DFT results

Crystal  Symmetry  System  Functional  Remark  Result
Ir<sub>2</sub>Ti  Cmmm  -  DFT-LDA  doubtful: it includes the strain energy of another functional's geometry  formation energy -0.77 eV per atom
Ga<sub>3</sub>RhCa  I4mm  Ga-site Al (8-fold site), 1/15 substitution  r2SCAN+SOC  -  density of states within about 0.4 eV of the Fermi level 0.447 states/eV per atom
ordered Cd<sub>0.4</sub>Zn<sub>0.6</sub>Se<sub>0.4</sub>Te<sub>0.6</sub>  Cm  (010) face, 8.6 Å thick film  GGA-PBEsol  -  electron affinity 3.82 eV
Hf2GaC  P63/mmc  -  r2SCAN+SOC  doubtful: it includes the strain energy of another functional's geometry  formation energy -0.87 eV per atom
Zn<sub>2</sub>Mg<sub>2</sub>CsAs<sub>3</sub>  Pmmm  neutral As self-interstitial, 32-atom supercell, referenced to the pure elements  r²SCAN  -  formation energy 2.01 eV
Sn<sub>2</sub>Ti<sub>2</sub>ZrS<sub>10</sub>  P3m1  S-site Br (site 6 of 10), 1/30 substitution  r2SCAN+D3(BJ)  doubtful: the moment doesn't fit the electron count, so bands are partly filled on this k-mesh  theoretical widest gap near the Fermi level 0.363 eV; theoretical gap between filled and empty levels 0.000 eV
Te<sub>2</sub>SeO<sub>7</sub>  Pmn2<sub>1</sub>  -  rVV10  without LO-TO splitting  highest zone-center phonon 808 cm⁻¹
IrMgP  Pnma  (100) face, 12.7 Å thick film  r²SCAN  doubtful  density of states within about 0.2 eV of the Fermi level 0.375 states/eV per atom
AlPdZr<sub>2</sub>  P4/mmm  (110) face, 6.4 Å thick film  r²SCAN  -  density of states within about 0.2 eV of the Fermi level 0.739 states/eV per atom
Nb3Au2  I4/mmm  Si substituting for Nb (next to 5 Au and 9 Nb), 6.67% Si  HSE  -  density of states within about 0.4 eV of the Fermi level 0.489 states/eV per atom
NiVGe  Pnma  (110) face, 9.3 Å thick film  GAM  doubtful: it includes the strain energy of another functional's geometry  surface energy 2.25 J/m²
Sn<sub>5</sub>RhLa  P4/mmm  neutral missing Sn atom (12-fold site), periodic cell with 28 atoms  GGA-PBEsol  -  density of states within about 0.4 eV of the Fermi level 0.475 states/eV per atom